formula & symmetry & theory & remark & minimum optical phonon frequency ω_min at the Γ point (imaginary modes negative) [cm⁻¹] \\
\hline
C5H12Cl2N4OZn & P-1 & r2SCAN+D3(BJ) & - & 37.56 \\
Pd3Ni5 & Cmmm & EAM (force field) & - & 85.93 \\
C4H4O2 & P-1 & HSE06+D3 & - & 65.06 \\
rubidium germanium chloride & R-3 & PET-OMat-S (machine-learned potential) & - & 28.67 \\
Sc3AlO & Pm-3m & DFT (PBEsol) & - & 230.5 \\
Fe5Ni6Ge & C2/m & MACE-MPA-0 (machine-learned potential) & - & 98.07 \\
RbNa2Au3BiP & R3m & SevenNet-0 (machine-learned potential) & doubtful: it relaxed to a cell whose proportions differ from the given one's by over 8% & 26.21 \\
YHg2Al2 & I4/mmm & DFT (PBEsol) & - & 40.91 \\